First-principles data

With r²SCAN, we obtain for Ca2Mn2Ni15 (R-3m) a crystallographic density Dx of 7.37 g cm⁻³, a formation energy ΔEcp relative to the most competing phases of 34 meV atom⁻¹, a cohesive energy of 4.33 eV per atom and a total DOS at the Fermi energy of 0.94 per eV per atom.
Calculations on AlGa2Te3 (No. 12) (light: 638, lifetime: 1, gap: HSE06, bands: semilocal, shift: -0.16) with HSE06, with r2SCAN's spin-orbit correction and a shift set by hand (remark: with an input set by hand) yield a theoretical band-gap energy (Eg) in the PV cell of 1.70 eV.
With r²SCAN, we obtain for the (1 1 1) surface of Pt7Li (No. 225) a surface formation energy of 1.68 J/m².
With the RPA on formation and cohesion (on r2SCAN's orbitals), we obtain for AuPd (No. 166) a cohesive energy in the random-phase approximation of 3.50 eV per atom and a compound formation energy from RPA total energies of -0.07 eV per atom.
Calculations on the (110) surface of BeAl2SiN4 (Pmn21) with r²SCAN yield a surface formation energy of 2.15 J/m².
Calculations on Mg3SeS2 (No. 9) with diffusion Monte Carlo on cohesion (with LDA's fixed nodes) yield an atomisation energy per atom calculated with diffusion QMC of 3.81 eV per atom.
Calculations on Be2MgSe3 (No. 9) with r2SCAN+rVV10 yield a magnetic moment of 0.00 μB per atom.
Calculations on V2La5O12 (No. 5) with r2SCAN+U yield a crystallographic density Dx of 5.73 g cm⁻³ and a formation energy ΔEcp relative to the most competing phases of 26 meV atom⁻¹.
Calculations on CaGeN (P4/nmm) with HSE yield a theoretical VBM–CBM gap of 0.00 eV.
With r2SCAN+rVV10, we obtain for AgCd2GaS4 (Pmn21) an E_form of -0.71 eV per atom.
Calculations on Al2Mg (No. 141) with r²SCAN yield a magnetic moment of 0.00 μB per atom.
With r2SCAN+rVV10, we obtain for the (3 3 1) surface of Zn3MgS4 (No. 215) (remark: may be polar) a surface formation energy of 0.90 J/m².
With Boltzmann equation in r2SCAN, we obtain for CoNiS4 (No. 14) (temperature: 300) (remark: without scattering by electrons or spins; metallic, and in good metals electrons carry most of the heat; the lattice part leaves out scattering by electrons, so may be too high) an average κL at room temperature (BTE, r2SCAN) of 10.81 W/(m·K), a 300 K lattice thermal conductivity (LTC) in the lowest-κ direction from r2SCAN Boltzmann transport calculations of 10.08 W/(m·K) and a lattice thermal conductivity anisotropy ratio κ_max/κ_min at room temperature (BTE, r2SCAN) of 1.18.
With r2SCAN+rVV10, we obtain for Li2N8H24Te2 (No. 2) a K0 of 13 GPa.
Calculations on Ba4AsBr5 (No. 71) with HSE yield a theoretical lowest direct bandgap of 2.24 eV.
Calculations on the (0 1 0) surface of SrSiN2 (No. 64) with r²SCAN yield an ionization potential of 1.92 eV.
Calculations on ZnFe (No. 123) with r2SCAN+DMFT at 600 K with a fixed double counting yield a DMFT magnetic-ion character of the band-edge states (lesser of the two edge values, 0 if there is no gap or a broad band defines it) of 0.00 % and a mean long-time local moment on iron in dynamical mean-field theory of 1.81 μB.
Calculations on Ti8N5 (No. 115) with r²SCAN yield a magnetic moment of 0.00 μB per atom.
Calculations on PtBaH6 (No. 166) with HSE yield a theoretical VBM–CBM gap of 3.74 eV.
With r²SCAN, we obtain for Sc2SrO (No. 166) an E_form of -1.27 eV per atom.
Calculations on the (105) surface of Cu4MnSe4 (I-42m) with r²SCAN yield a workfunction of 5.60 eV.
With r2SCANh, we obtain for RhLaTe (No. 194) a V/N of 24.4 Å³ per atom.
With r²SCAN, we obtain for Sr6Ga3O (Cmc21) a crystallographic density Dx of 3.57 g cm⁻³, a formation energy ΔEcp relative to the most competing phases of 112 meV atom⁻¹, a cohesive energy of 3.01 eV per atom and a total DOS at the Fermi energy of 0.34 per eV per atom.
Calculations on PdAuO2 (C2/m) with r2SCAN+rVV10 yield a V/N of 13.7 Å³ per atom.
With r²SCAN, we obtain for CsAsTeO6 (No. 74) a magnetic moment of 0.00 μB per atom.
Calculations on V12FeGa3 (Pmmm) with r2SCAN+DMFT at 600 K with a fixed double counting, paramagnetic yield a paramagnetic DMFT band gap of 0.0 eV, a correlation-induced mass enhancement calculated with DMFT of 1.29, a DMFT electronic specific heat coefficient per formula unit of 54.8 mJ/(mol K²), a largest single-axis instantaneous local moment from dynamical mean-field theory of 1.87 μB and a largest long-lived local moment along one axis in paramagnetic DMFT of 0.28 μB.
With r²SCAN, we obtain for RbNiAs (C2/m) a shear modulus of elasticity of 13 GPa and a Young's modulus of 32 GPa.
Calculations on Pd4Sr3As4 (No. 47) with r2SCAN+rVV10 yield a crystallographic density Dx of 6.99 g cm⁻³, a formation energy ΔEcp relative to the most competing phases of -2 meV atom⁻¹, a cohesive energy of 4.25 eV per atom and a total DOS at the Fermi energy of 0.30 per eV per atom.
With HSE, we obtain for MoBr2Cl2 (No. 71) a theoretical VBM–CBM gap of 0.76 eV.
Calculations on the (1 1 0) surface of Bi4Au3La3 (No. 220) with r²SCAN yield a surface formation energy of 0.87 J/m².
With derived from VASP (r2SCAN) and from the RPA on formation and cohesion (on r2SCAN's orbitals), we obtain for GaCu3S4 (No. 121) a RPA formation energy minus that of the density functional of 0.056 eV per atom.
Calculations on VBa3O6 (No. 36) with r2SCAN+U yield a shear modulus of elasticity of 19 GPa and a Young's modulus of 50 GPa.